r2SCANh predicts that trigonal SrCaTa2Nb2O12 (P-3) has a computed minimum direct band gap of 5.41 eV, a computed SOC-corrected band gap of 5.41 eV, a calculated density of 5.81 g/cm3 and a formation energy with respect to competing phases of 39 meV/atom.
r2SCAN+rVV10 predicts that orthorhombic NaSi2N3 (Cmc21) has a magnetization M of 0.00 Bohr magnetons per atom.
AMSET without the carriers' screening of phonons (r2SCAN's bands fitted to HSE06's, with spin-orbit coupling) gives rhombohedral Cu4Pt3O8 (R-3m) (temperature: 600, bands: hse06, carriers: holes, doping: 19) a Seebeck coefficient calculated with AMSET at 600 K and a hole concentration of 10¹⁹ cm⁻³ of 526 μV K⁻¹, a maximum p-type power factor at 600 K from AMSET of 5.9 μW/(cm K²), a peak thermoelectric power factor (PF) for holes along the most favorable axis calculated with AMSET at 600 K of 7.0 μW/(cm K²), a p-type power factor anisotropy at 600 K (AMSET, best-axis peak over worst-axis value at the same doping) of 1.9 and a figure of merit zT at 600 K and optimal hole doping, using an assumed value of κl of 0.28.
GGA-PBEsol predicts that monoclinic PtPo7O16 (C2) has a calculated density of 9.78 g/cm3 and a formation energy with respect to competing phases of 25 meV/atom.
HSE06+D3 gives SmInS3 (Pnma) (remark: 4f levels left out) a computed E_gap of 1.69 eV.
r2SCAN meta-GGA gives orthorhombic Lu3ZrN4 (Cmmm) a formation energy of -2.06 eV/atom.
r2SCAN+rVV10 predicts that monoclinic CuNOF4 (Cc) has a magnetization M of 0.00 Bohr magnetons per atom.
r2SCAN+U predicts that TaVO4 (I41md) has a phonon mean free path at 50% cumulative lattice thermal conductivity at 300 K (BTE, r2SCAN+U) of 57.0 nm, a r2SCAN+U BTE 4ph share of heat-carrying phonon scattering at T = 300 K of 5.8 % and a gain in phonon thermal conductivity at 300 K with a single isotope per element (r2SCAN with a Hubbard U) of 0 %.
r2SCAN meta-GGA gives cubic Ba2Ru3O9 (I23) a largest local moment of 1.29 μB, a saturation magnetization of 0.00 T, an unsigned degree of spin polarisation at EF of 0.00 % and an energy gain of the FM state over the most stable alternative spin configuration of -112 meV per magnetic atom.
HSE06 hybrid DFT predicts that orthorhombic MgSnO2F2 (Pca21) has a computed E_gap of 4.34 eV.
r2SCAN meta-GGA gives cubic LiAlSi (F-43m) a r2SCAN phonon thermal conductivity in the a direction at 300 K from Boltzmann transport theory of 20.19 W/mK, a BTE-calculated b-direction phonon thermal conductivity κph at 300 K in r2SCAN of 20.19 W/mK, a κL,c(300 K) from DFT (r2SCAN) + phonon BTE of 20.19 W/mK, a phonon mean free path at 50% cumulative lattice thermal conductivity at 300 K (BTE, r2SCAN) of 34.9 nm, a lattice contribution to the thermal conductivity at 300 K (directional average, single isotope per element, r2SCAN + BTE) of 20.75 W/mK and a four-phonon contribution to the total scattering rate of heat-carrying phonons at 300 K (BTE, r2SCAN) of 5.0 %.
r2SCAN meta-GGA predicts that a (100)-oriented rock-salt lanthanum nitride surface has a surface energy γ of 0.60 J m⁻².